First-principles data

Within r2SCAN, LuBiS$_3$ (space group R3c) (remark: with spin-orbit coupling) is found to have an energy above the convex hull of competing phases of 37 meV atom⁻¹.
Within r2SCAN+U, LaCrO3 (lanthanum orthochromite) (space group No. 62) is found to have a shear elastic modulus of 99 GPa and a modulus of elasticity of 252 GPa.
Within Meep, on r2SCAN+U, VMo$_2$O$_6$ (space group P4$_2$/mnm) (gap: HSE06, wavelength: 193, period: 100, width: 30, height: 250) is found to have a transmittance of the wire-grid polariser at a wavelength of 193 nm of 12 %.
TlHoTe4 (space group P4/nbm) was studied in r2SCAN, where its shear elastic modulus equals 19 GPa and its modulus of elasticity equals 47 GPa.
Ba$_8$Zr$_3$Sb$_4$O$_{24}$ (space group P$\bar{3}$m1) was studied in HSE06, where its theoretical E$_g$ equals 3.9 eV.
cubic GaAs (temperature: 900) was studied in Boltzmann equation in r2SCAN, where its directionally averaged lattice thermal conductivity κ$_L$ at 900 K from the r2SCAN phonon BTE equals 11.80 W/(m K), its smallest eigenvalue of the κ$_L$ tensor at 900 K (r2SCAN-BTE) equals 11.80 W/(m K), its κ$_L$,max/κ$_L$,min at 900 K (r2SCAN, BTE) equals 1.00, its mean relative spectral width of the phonon modes at 900 K from Boltzmann transport theory at the r²SCAN level equals 2.00 % and its off-diagonal share of the lattice thermal conductivity at 900 K from r2SCAN Boltzmann transport equals 0.93 %.
CuBe$_2$AlTe$_4$ (space group I$\bar{4}$2m) was studied in phonons at Γ and the response to a field (r2SCAN+rVV10), where its ε$_s$ (AMSET input) equals 9.2 and its effective PO phonon energy ħω_PO equals 47 meV.
BaBi$_2$O$_4$ (space group C2/m) (wavelength: 280, thickness: 1000, diameter: 30, bias: 2, gap: HSE06, bands: semilocal) was studied in a photodiode's simulation (drift-diffusion, with HSE06's gap and AMSET on r2SCAN's bands), where its photodetector bandwidth equals 6.15 GHz, its QE at 280 nm equals 100 %, its efficiency-bandwidth product equals 6.15 GHz and its saturation photocurrent density equals 1084.5 A/cm².
Within derived from AMSET without the carriers' screening of phonons (r2SCAN's bands fitted to HSE06's, with spin-orbit coupling), and from the phonons' Boltzmann equation (r2SCAN+rVV10), Sc$_2$GeTe$_4$ (space group R$\bar{3}$m) (temperature: 300) is found to have a maximum p-type thermoelectric figure of merit at 600 K (κ$_L$ scaled from 300 K) of 0.44.
Within r2SCAN, a ReRu$_3$(10$\bar{1}$0) slab (space group P6$_3$/mmc) is found to have a surface formation energy of 3.0 J m⁻².
The (010) surface of GdNi (space group Cmcm) was studied in r2SCAN, where its electron work function equals 2.7 eV.
Within HSE06 without spin-orbit coupling, averaged at 300 K, over all directions, Ra4Hf3TiO12 (space group P4/mmm) (carriers: holes) is found to have a direction-averaged hole mass m$_h$* from HSE06 without SOC of 3.56 mₑ.